Calculated properties

In4GaP5 (R3m) by PET-OMat-S (machine-learned potential) -> ΔE_f -0.25 eV per atom